At the DFT (r2SCAN) level, monoclinic TaMo$_3$ [P2$_1$/m] shows a mean atoms-in-molecules (AIM) charge on Ta of 0.61 e and a mean atoms-in-molecules (AIM) charge on Mo of -0.20 e.
According to r2SCAN+rVV10, monoclinic La$_6$SiTe$_5$ [C2/m] has a mean atoms-in-molecules (AIM) charge on La of 1.51 e, a mean atoms-in-molecules (AIM) charge on Si of -2.06 e and a mean atoms-in-molecules (AIM) charge on Te of -1.41 e.
According to DFT (r2SCAN), orthorhombic Ru$_3$CuAl$_4$ [Pmmm] has a mean atoms-in-molecules (AIM) charge on Ru of -2.40 e, a mean atoms-in-molecules (AIM) charge on Cu of -0.83 e and a mean atoms-in-molecules (AIM) charge on Al of 2.00 e.
According to r2SCAN+rVV10, monoclinic K$_2$La$_2$PaSe$_6$ [C2/m] has a mean atoms-in-molecules (AIM) charge on K of 0.82 e, a mean atoms-in-molecules (AIM) charge on La of 1.85 e, a mean atoms-in-molecules (AIM) charge on Pa of 2.12 e and a mean atoms-in-molecules (AIM) charge on Se of -1.24 e.
According to r2SCAN+rVV10, monoclinic C$_{10}$H$_4$Cl$_4$N$_2$O$_2$ [C2/c] has a mean atoms-in-molecules (AIM) charge on C of 0.50 e, a mean atoms-in-molecules (AIM) charge on H of 0.14 e, a mean atoms-in-molecules (AIM) charge on O of -1.14 e, a mean atoms-in-molecules (AIM) charge on N of -1.24 e and a mean atoms-in-molecules (AIM) charge on Cl of -0.21 e.
At the DFT (r2SCAN) level, Y2Sc2Ga2O [I4/mmm] shows a mean atoms-in-molecules (AIM) charge on Y of 1.62 e, a mean atoms-in-molecules (AIM) charge on Sc of 1.47 e, a mean atoms-in-molecules (AIM) charge on Ga of -2.32 e and a mean atoms-in-molecules (AIM) charge on O of -1.53 e.
According to DFT (r2SCAN), tetragonal FeCu$_2$Al$_7$ [P4/mnc] has a mean atoms-in-molecules (AIM) charge on Fe of -5.42 e, a mean atoms-in-molecules (AIM) charge on Cu of -1.79 e and a mean atoms-in-molecules (AIM) charge on Al of 1.28 e.
According to r2SCAN+U, MgV3O7 [Pnma] has a mean atoms-in-molecules (AIM) charge on Mg of 1.79 e, a mean atoms-in-molecules (AIM) charge on V of 2.12 e and a mean atoms-in-molecules (AIM) charge on O of -1.16 e.
According to r2SCAN+U, monoclinic Na$_2$CeUCl$_8$ [P2/m] has a mean atoms-in-molecules (AIM) charge on Na of 0.89 e, a mean atoms-in-molecules (AIM) charge on Ce of 2.12 e, a mean atoms-in-molecules (AIM) charge on U of 2.15 e and a mean atoms-in-molecules (AIM) charge on Cl of -0.76 e.
At the DFT (r2SCAN) level, Pm2(CN2)S2 [C2/m] shows a mean atoms-in-molecules (AIM) charge on Pm of 2.06 e, a mean atoms-in-molecules (AIM) charge on C of 1.78 e, a mean atoms-in-molecules (AIM) charge on N of -1.65 e and a mean atoms-in-molecules (AIM) charge on S of -1.30 e.
At the DFT (r2SCAN) level, tetragonal CrIr$_4$Ga$_3$ [P4/mmm] shows a mean atoms-in-molecules (AIM) charge on Cr of 1.08 e, a mean atoms-in-molecules (AIM) charge on Ir of -0.91 e and a mean atoms-in-molecules (AIM) charge on Ga of 0.86 e.
According to DFT (r2SCAN), orthorhombic LaY$_8$ [Fmm2] has a mean atoms-in-molecules (AIM) charge on La of -0.33 e and a mean atoms-in-molecules (AIM) charge on Y of 0.10 e.